First-principles data

PET-OMAD-S (machine-learned potential) predicts that Sn2Cu3Ag3 (space group Pm) (-3% (001) biaxial strain) has a volume of 16 Å³/atom.
LDA predicts that ZrTiS4 (space group P-3m1) has a lowest optical phonon at the zone centre (negative if imaginary) of 42.92 cm⁻¹.
HSE06 predicts that a sheet of BiScSe2Te has an ionization energy of 6.2 eV.
r2SCAN predicts that ordered Mg0.5Zn0.5O (space group R-3m) has a lattice constant a of 2.997 Å, a lattice constant c of 29.33 Å, a density of 5.313 g/cm³ and a mean distance to the nearest neighbour of 2.111 Å.
PBEsol gives CuAu-ordered GaSb0.5As0.5 a volume of 26 Å³/atom.
TPSS predicts that Ge3Sn (space group P3m1) has a density of states within about 0.2 eV of the Fermi level of 0.170 states/eV per atom.
PET-MAD-S 1.6 (machine-learned potential) gives WZrCs2Cl6 (space group P-3m1) an elastic constant C44 of 17.70 GPa, a Poisson's ratio (Hill average) of 0.261, a longitudinal speed of sound in a polycrystal of 3.022 km/s, a transverse speed of sound in a polycrystal of 1.718 km/s and an elastic Debye temperature of 188.5 K.
r2SCAN predicts that Sc2LaS4Cl (space group P4/mmm) has a hole mass (harmonic mean over directions) of 0.625 m_e, a shear modulus (Hill average) of 17.55 GPa, a Young's modulus (Hill average) of 47.91 GPa, an elastic constant C11 of 96.37 GPa and an elastic constant C12 of 62.90 GPa.
r2SCAN gives ZrTi2TaVN5 (space group Imm2) (-1.5% uniaxial strain along [001]) a net magnetic moment of 0.2 μB/atom.
PBEsol gives O3-type CrNaS2 (-2% (0001) biaxial strain) (remark: without LO-TO splitting) a highest zone-center phonon frequency of 331 cm-1.
PBE predicts that SnCdRh2 (space group Fm-3m) has a volume of 17 Å³/atom.
rev-vdW-DF2 predicts that Cs2AlGaS4 (space group C2) (+2.4% biaxial strain in the (001) plane) (remark: doubtful) has a hole mass (harmonic mean over directions) of 2.554 m_e.
r2SCAN gives Al3Rh2Mn3 (space group P-6m2) a net magnetic moment of 1.5 μB/atom.
PBEsol predicts that TiMoCSn (space group Pmm2) has a lattice constant a of 3.016 Å, a lattice constant b of 3.088 Å, a lattice constant c of 7.445 Å, a density of 6.577 g/cm³, a mean distance to the nearest neighbour of 2.200 Å and a shortest distance from Mo to its first shell of neighbours of 1.967 Å.
PBEsol predicts that 15R-SiC (space group R3m) (+0.5% uniaxial strain along [0001]) has a mean electron effective mass of 0.35 m_e. As measured, unstrained SiC (15R, R3m) has an electron mass of 1 m_e.
LDA predicts that Zr4HfCN4 (space group R-3m) (biaxially strained by +3% in the (11-20) plane, cell otherwise fixed) has a calculated band gap of 0.0 eV.